Computed values

At the scalar-relativistic r²SCAN level, an isolated pair of neutral Xe and Ta atoms (lowest electronic state found) shows an energy of the HOMO with the atoms 0.4 Å apart of -4.64 eV, an energy of the HOMO with the atoms 0.45 Å apart of -4.71 eV, an energy of the HOMO with the atoms 0.5 Å apart of -5.37 eV, an energy of the HOMO with the atoms 0.6 Å apart of -4.71 eV, an energy of the HOMO with the atoms 0.7 Å apart of -2.49 eV and an energy of the HOMO with the atoms 0.8 Å apart of -2.91 eV.

At the scalar-relativistic r²SCAN level, the N + Xe system (two neutral atoms in free space) (lowest-lying electronic state obtained) shows an energy of the HOMO with the atoms 0.5 Å apart of -3.08 eV, an energy of the HOMO with the atoms 0.6 Å apart of -2.75 eV, an energy of the HOMO with the atoms 0.7 Å apart of -2.56 eV, an energy of the HOMO with the atoms 0.8 Å apart of -4.22 eV, an energy of the HOMO with the atoms 0.9 Å apart of -4.82 eV and an energy of the HOMO with the atoms 1 Å apart of -4.60 eV.

According to scalar-relativistic r²SCAN, an isolated pair of neutral Cs and Hf atoms (lowest electronic state found) has an energy of the HOMO with the atoms 0.4 Å apart of -4.16 eV, an energy of the HOMO with the atoms 0.45 Å apart of -4.47 eV, an energy of the HOMO with the atoms 0.5 Å apart of -4.89 eV, an energy of the HOMO with the atoms 0.6 Å apart of -4.39 eV, an energy of the HOMO with the atoms 0.7 Å apart of -2.03 eV and an energy of the HOMO with the atoms 0.8 Å apart of -2.90 eV.

According to scalar-relativistic r²SCAN, an isolated pair of neutral Rb and La atoms (lowest electronic state found) has an energy of the HOMO with the atoms 1.4 Å apart of -2.95 eV, an energy of the HOMO with the atoms 1.5 Å apart of -3.21 eV, an energy of the HOMO with the atoms 1.6 Å apart of -2.77 eV, an energy of the HOMO with the atoms 1.8 Å apart of -2.65 eV, an energy of the HOMO with the atoms 2 Å apart of -2.53 eV and an energy of the HOMO with the atoms 2.2 Å apart of -2.84 eV.